Simulation summary

Compound, Space group, Theory, Result
CaNa2P2O7, P-1, r²SCAN, theoretical band gap 5.81 eV
In6MgLa, P4/mmm, r²SCAN, reflectance (450 nm) 74 %; reflectance (550 nm) 80 %; reflectance (633 nm) 81 %; reflectance (650 nm) 81 %
ScGeNbO6, P42nm, HSE, theoretical least direct gap 3.65 eV; theoretical band gap with spin-orbit coupling 3.65 eV
Rb2CuVCl6, P-3m1, r²SCAN+U+rVV10, quadrupole coupling size (Cu) 36.5 MHz; highest NQR line (Cu) 18.3 MHz; field gradient Vzz (V) 6.40 ×10²¹ V/m²; field gradient's asymmetry (V) 0.00; quadrupole coupling size (V) 8.04 MHz; highest NQR line (V) 1.72 MHz
Sn3IrGe, C2/m, r²SCAN, mean Bader charge (Ir) -1.31 e; mean Bader charge (Sn) 0.38 e; mean Bader charge (Ge) 0.18 e
Ni3CoY2, R-3m, r²SCAN, volume 15.2 Å³ per atom
MgIr3B, R-3m, r²SCAN, colour CIELAB (L*) 77; colour CIELAB (a*) 5; colour CIELAB (b*) 0.00; colour CIELAB (C*) 5
VTi3C4, Cmmm, r²SCAN, shear modulus 207 GPa; Young's modulus 498 GPa; Poisson ratio 0.20; density 5.14 g/cm³; hydrostatic bulk modulus 278 GPa; universal anisotropy index 0.01
CoFrPO4, Pna21, r²SCAN+U, Curie Weiss temperature -7.7 K
HfMn2Li3Se6, C2/m, HSE, theoretical gap of one spin 2.12 eV
ordered BiAs0.5P0.5, R3m, r²SCAN+rVV10, colour CIELAB (L*) 78; colour CIELAB (a*) -3; colour CIELAB (b*) -5; colour CIELAB (C*) 6
monoclinic BiBaO3, C2/m, GW (G0W0@HSE06), theoretical band gap 1.08 eV
AuAg2Sr, R3m, r²SCAN, unscreened plasma energy of free electrons 5.02 eV; least unscreened plasma energy over polarisations 3.63 eV; lowest plasmon 7.63 eV; plasmonic quality −ε1/ε2 at 633 nm 1.4; sunlight absorbed by an opaque piece 33 %; daylight through a 10 nm film 50 %
Np2In5Cl12, C2/m, r²SCAN+U, "electrons per atom (filled shells, Cl 3p) 5.4; band centre from the valence band top (filled shells, Cl 3p) -4.07 eV"
Ca2MnPd5Cu2, P4/mbm, r²SCAN, formation energy -0.47 eV per atom
C24H38N4NiO4P2S4, P-1, r²SCAN+rVV10, energy above hull 173 meV/atom; cohesive energy 4.50 eV/atom; density 1.44 g/cm³